Task: estimate the MACE-MPA-0+D3(BJ) (machine-learned potential) result for NaNbO3 [R3m] (uniaxially strained by +1.6% along [0001], zero transverse strain).
Answer: elastic strain energy 1.949 meV atom⁻¹ and tension-positive uniaxial stress 2.984 GPa

Q: What does r2SCAN meta-GGA give for Ba4PbSn5O15 [P4/mmm] ([100], [001] shear strain component = +6.75%)?
A: The elastic strain energy is 19.94 meV atom⁻¹ and the shearing stress (τ) is 6.758 GPa.

Task: estimate the vdW-DF-cx result for cubic BaTiO3 ([110] axis strained uniaxially by +0.5%).
Answer: elastic strain energy 0.288 meV atom⁻¹ and tension-positive uniaxial stress 1.450 GPa

Q: What does DFT (PBEsol) give for InAlSb2 [P-4m2] (+2% biaxial strain parallel to (110), zero out-of-plane strain)?
A: The elastic strain energy is 8.101 meV atom⁻¹ and the average in-plane stress (tensile positive) is 1.959 GPa.

Q: What does r2SCAN meta-GGA give for WSiC2 [Cm] ([100] axis strained uniaxially by +1%)?
A: The elastic strain energy is 1.194 meV atom⁻¹ and the tension-positive uniaxial stress is 3.397 GPa.

Task: estimate the optB88-vdW result for Ta2O5 [Cmmm] (+2% biaxial strain parallel to (100), zero out-of-plane strain).
Answer: elastic strain energy 19.15 meV atom⁻¹ and average in-plane stress (tensile positive) 10.44 GPa

Task: estimate the PET-OMat-S (machine-learned potential) result for GeSi14C [P3m1] ([11-20] axis strained uniaxially by -0.8%).
Answer: elastic strain energy 0.628 meV atom⁻¹ and tension-positive uniaxial stress -1.230 GPa

Q: What does MACE-MPA-0 (machine-learned potential) give for HfSnSi2O8 [I-4m2] (-1.5% biaxial strain parallel to (001), zero out-of-plane strain)?
A: The elastic strain energy is 7.059 meV atom⁻¹ and the average in-plane stress (tensile positive) is -7.184 GPa.

Task: estimate the PET-OMAD-S (machine-learned potential) result for YScAuGa [P-43m] (+1.6% biaxial strain parallel to (001), zero out-of-plane strain).
Answer: elastic strain energy 5.569 meV atom⁻¹ and average in-plane stress (tensile positive) 2.636 GPa

Task: estimate the MACE-MPA-0+D3(BJ) (machine-learned potential) result for Mo2S3Se [P-3m1] (+2% biaxial strain in the (0001) plane).
Answer: elastic strain energy 14.06 meV atom⁻¹ and average in-plane stress (tensile positive) 5.829 GPa

Task: estimate the rigid-ion Morse (force field) result for ScAlO3 [R32] ([0001] axis strained uniaxially by +2.4%).
Answer: elastic strain energy 5.275 meV atom⁻¹ and tension-positive uniaxial stress 7.040 GPa

Q: What does MACE-MPA-0 (machine-learned potential) give for TaTi2C2Si [P3m1] ([1-100], [11-20] shear strain component = +4.5%)?
A: The elastic strain energy is 10.54 meV atom⁻¹ and the shearing stress (τ) is 6.097 GPa.